According to PET-OMat-S (machine-learned potential), AuCa4Pt [#123] has a volume of 30.0 Å3/atom.
According to HSE12, a (001)-oriented Gd2S3 surface [#62] (t_film = 22.6 Å) has a valence band maximum below the vacuum level of 4.89 eV.
At the DFT-HSE06 level, B4Nb3Ta [#221] shows a DOS near EF (about ±0.4 eV) of 0.160 states/eV per atom, a Hill shear modulus of 162.5 GPa, an isotropic Young's modulus in the Voigt–Reuss–Hill (VRH) scheme of 402.5 GPa, a maximum zone-centre phonon frequency ω_max of the modelled cell of 600.4 1/cm, an alloy formation enthalpy from the Fm-3m parent compounds TaB and NbB of -0.942 meV atom⁻¹ and an isotropic Poisson ratio (VRH) of 0.238.
At the DFT-HSE06 level, AgAuK2Te4Zr [#21] shows a volume of 34.0 Å3/atom.
According to SCAN+rVV10, Au2K2Te4Zr [#21] has a calculated E_gap of 1.09 eV.
According to DFT-PBEsol, P substituting for C (site 3 of 4) in Hf2TiC3 [P-3m1] (1 in 24) has a DOS near EF (about ±0.4 eV) of 0.165 states/eV per atom.
At the DFT-r2SCAN level, Fe4PdPt4 [#139] shows a magnetic moment per atom of 1.66 Bohr magnetons per atom.
At the DFT-PBEsol level, carbon replacing nitrogen in LiN2U [#141] (substitution level 1/16) shows a DOS near EF (about ±0.4 eV) of 0.912 states/eV per atom, a degree of spin polarisation around EF of 61.37 %, a total magnetization of the cell of 7 μ_B and a highest spin moment of any atom of 0.779 μ_B.
According to DFT-PBEsol, a neutral magnesium-on-zinc antisite (site 5 of 5) in MgS2Se4Zn5 [#8] (cell size N_atoms = 24) has a calculated max. energy gap near EF of 1.606 eV and a calculated E_gap (HOMO-LUMO) of 1.606 eV.
At the MACE-MPA-0 (machine-learned potential) level, a (101)-oriented GeLaORh surface [#129] (t_film = 11.1 Å) shows a surface energy of 1.27 J/m2.
At the DFT-PBEsol level, the (10-10) surface of Hf6VAs2 [P-62m] (12.7 Å film) shows a surface energy of 1.68 J/m2.
At the DFT-HSE06 level, the (100) surface of YMoO3 [Pnma] (8.8 Å film) (remark: not the ground state) shows a magnetic moment per atom of 0.60 Bohr magnetons per atom.
According to DFT-r2SCAN, the neutral silver vacancy (site 1 of 2) in Ag2Ba5Sn [#69] (cell size N_atoms = 32) has a DOS near EF (about ±0.4 eV) of 0.924 states/eV per atom.
According to PBEsol+DMFT, a neutral Br vacancy (site 2 of 3) in MoBr4 [C2/m] (30-atom cell) has a largest paramagnetic-state d-shell local moment at long times of 0.969 μ_B and a largest instantaneous d-shell moment m_inst of 1.930 μ_B.
According to DFT-r2SCAN, Ag3Ga3Mg [#166] has a DOS near EF (about ±0.4 eV) of 0.296 states/eV per atom.
According to DFT-r2SCAN, phosphorus replacing oxygen (site 2 of 3) in CsH3Li2O3 [#11] (P doping level: 16.7%) has a total magnetization of the cell of 1 μ_B and a highest spin moment of any atom of 0.116 μ_B.
According to r²SCAN+rVV10, Au substituting for Pt in L12 CrPt3 [Pm-3m] (1 in 24) has a substitution energy of 0.58 eV.
At the optB88-vdW level, Br5CsRb4 [#139] (remark: doubtful: it includes the strain energy of another functional's geometry) shows a formation energy of -2.09 eV per atom.
According to DFT-HSE06, N6Sc5Y [#10] has a calculated E_gap of 0.86 eV.
According to PET-OMat-S (machine-learned potential), a neutral gallium-on-palladium antisite in Ga2PdRu [#225] (32-atom simulation cell, with respect to the elemental phases) has a defect formation enthalpy ΔHf of 2.16 eV.
At the DFT-PBEsol level, Ge3Si2Sn [#20] shows a Hill shear modulus of 46.83 GPa, an isotropic Young's modulus in the Voigt–Reuss–Hill (VRH) scheme of 115.1 GPa, an isotropic Poisson ratio (VRH) of 0.229, a Vickers hardness (empirical model) of 7.072 GPa, a polycrystalline longitudinal elastic wave velocity vl of 5.364 km/s and a transverse sound velocity vt of the polycrystalline aggregate of 3.182 km/s.
At the DFT-r2SCAN level, a (110)-oriented rock-salt PbTe surface [#225] (t_film = 13.7 Å) shows a surface energy of 0.30 J/m2.
At the r²SCAN+SOC level, Ag2InZr [#225] shows a formation energy of -0.16 eV per atom.
At the DFT-HSE06 level, carbon replacing boron in B2Cu5Pd5 [#216] (substitution level 1/4) (remark: doubtful: it includes the strain energy of another functional's geometry) shows a substitution energy of 2.40 eV.